DFT results

TiAgKBr6 (P-31c) by r2SCAN+rVV10 => band centre from the valence band top (filled shells, Br 4p) -2.27 eV
PuCs2I2Cl4 (C2/m) by r2SCAN+U => band centre from the valence band top (filled shells, I 5p) -0.62 eV, electrons per atom (filled shells, Cl 3p) 5.4, band centre from the valence band top (filled shells, Cl 3p) -1.97 eV
ZnY8Te4Se3 (R-3m) by r2SCAN+rVV10 => electrons per atom (filled shells, Te 5p) 4.6, band centre from the Fermi level (filled shells, Te 5p) -4.15 eV, electrons per atom (filled shells, Se 4p) 4.6, band centre from the Fermi level (filled shells, Se 4p) -5.10 eV
GeSi15 (P1) by r2SCAN => r2SCAN gap without the coupling 0.76 eV